r2SCAN run on L12 MnPt₃ (Pm-3m), Vac_{Mn} (q = 0), at the Mn-rich extreme finished: formation energy = 2.85 eV
r2SCAN+rVV10 run on smirnite (Bi₂O₂(TeO₃)), Vac_{O} (q = 0), lattice site 8d, (x, y, z) = (0.3, 0.16, 0.77), μ_O at the O-rich limit finished: formation energy = 2.74 eV
r2SCAN run on ScNi5 (P6/mmm), neutral Ni vacancy, site 2c at 1/3 2/3 0, Ni-rich finished: formation energy = 1.35 eV
r2SCAN+rVV10 run on Sr₅Bi₃ (P6₃/mcm), Vac_{Bi} (q = 0), at the Bi-rich extreme finished: formation energy = 3.62 eV
r2SCAN run on InSb(P₂O₇)₂ (Pna2₁), Vac_{O} (q = 0), Wyckoff 4a, (x, y, z) = (0.24, 0.33, 0.5), O-rich chemical potentials finished: formation energy = 3.58 eV
r2SCAN+U run on Cu₃NiO(PO₄)₂ (P2₁/c), Vac_{Ni} (q = 0), at the Ni-rich extreme finished: formation energy = 4.63 eV
r2SCAN+rVV10 run on AuSnTe (P2₁3), Vac_{Te} (q = 0), at the Te-rich extreme finished: formation energy = 1.50 eV
r2SCAN+U run on vanadium dioxide (Pnma), Va_{V} (q = 0), at the V-rich extreme finished: formation energy = 5.89 eV
r2SCAN run on B2 cobalt aluminide, Vac_{Al} (q = 0), at the Al-rich extreme finished: formation energy = 3.71 eV
r2SCAN+U run on double perovskite barium manganese tungstate, Vac_{Ba} (q = 0), at the Ba-rich extreme finished: formation energy = 6.82 eV
r2SCAN run on rhodium(III) sulfate (R-3), Vac_{O} (q = 0), Wyckoff site 18f, x = 0.1, y = 0.53, z = 0.37, O-rich chemical potential finished: formation energy = 2.35 eV
r2SCAN+rVV10 run on rhombohedral indium monoselenide, Vac_{Se} (q = 0), Wyckoff 3a, (x, y, z) = (0, 0, 0.49), Se-rich chemical potentials finished: formation energy = 2.58 eV
r2SCAN run on SrGeTeO₆ (P312), Vac_{Te} (q = 0), at the Te-rich extreme finished: formation energy = 10.76 eV
r2SCAN run on Cd5ZnO6 (C2/m), neutral Cd vacancy, site 2a at 0 0 0, Cd-rich finished: formation energy = 4.01 eV
r2SCAN run on hexagonal InGaO₃ (P6₃/mmc), Vac_{In} (q = 0), at the In-rich extreme finished: formation energy = 9.70 eV
r2SCAN+rVV10 run on In₄As₃P (Pmm2), Vac_{As} (q = 0), Wyckoff position 1c at (0.5, 0, 0.25), As-rich limit finished: formation energy = 2.67 eV
r2SCAN+U run on BaFeF₄ (Cmc2₁), Vac_{F} (q = 0), Wyckoff 4a, (x, y, z) = (0, 0.32, 0.76), F-rich chemical potentials finished: formation energy = 5.99 eV
r2SCAN run on CaCuF₄ (I4/mcm), Vac_{F} (q = 0), at the F-rich extreme finished: formation energy = 4.36 eV
r2SCAN run on tribarium silicate (I4/mcm), Vac_{O} (q = 0), 16l site at (0.13, 0.63, 0.34), under O-rich conditions finished: formation energy = 6.17 eV
r2SCAN run on RuGa₃ (P4₂/mnm), Vac_{Ru} (q = 0), at the Ru-rich extreme finished: formation energy = 3.52 eV
r2SCAN run on Ba3Mo2O9 (R-3c), neutral Mo vacancy, Mo-rich finished: formation energy = 11.84 eV
r2SCAN+rVV10 run on BiIn3S6 (P21/m), neutral In vacancy, site 2e at 0.88 0.25 0.03, In-rich finished: formation energy = 4.01 eV
r2SCAN+rVV10 run on cristobalite-like germanium diselenide (I-42d), Vac_{Se} (q = 0), at the Se-rich extreme finished: formation energy = 1.56 eV
r2SCAN+U run on Na2CaUF8 (I-4m2), neutral Na vacancy, site 2a at 0 0 0, Na-rich finished: formation energy = 4.16 eV
r2SCAN run on GeV4Se8 (I-4m2), neutral Se vacancy, site 8i at 0.27 0 0.13, Se-rich finished: formation energy = 1.83 eV
r2SCAN run on LaNiSn (Pnma), neutral Ni vacancy, Ni-rich finished: formation energy = 0.77 eV
r2SCAN run on Y₂OS₂ (P2₁/c), Vac_{Y} (q = 0), in the yttrium-rich limit, 4e position at fractional coordinates 0.36, 0.55, 0.25 finished: formation energy = 9.63 eV
r2SCAN run on LaCuSn (P63/mmc), neutral Cu vacancy, Cu-rich finished: formation energy = 0.65 eV
r2SCAN run on beta-Ca₃Al₂N₄, Vac_{Ca} (q = 0), in the calcium-rich limit, 4e position at fractional coordinates 0, 0.1, 0.25 finished: formation energy = 4.63 eV
r2SCAN+U run on FePO4 (Cmcm), neutral Fe vacancy, Fe-rich finished: formation energy = 8.58 eV
r2SCAN run on Sc₄Pd₃Ga (R-3m), Vac_{Pd} (q = 0), Wyckoff position 6c at (0, 0, 0.25), Pd-rich limit finished: formation energy = 2.16 eV
r2SCAN run on BTO (Amm2), Vac_{O} (q = 0), in the oxygen-rich limit, 4e position at fractional coordinates 0.5, 0.24, 0.27 finished: formation energy = 5.68 eV